DFT results

Q: What does r2SCAN meta-GGA give for the Σ85 (760)[001] symmetric tilt grain boundary in fcc Rh (remark: a lower structure may exist; may depend on the cell's size)?
A: The radius of the largest interstitial hole, to the nearest nucleus is 2.09 Å.

Q: What does r2SCAN meta-GGA give for the (012)-oriented twin boundary within monoclinic HfO₂ (remark: a lower structure may exist; may depend on the cell's size; the boundary is a wide layer)?
A: The radius of the largest interstitial hole, to the nearest nucleus is 2.36 Å.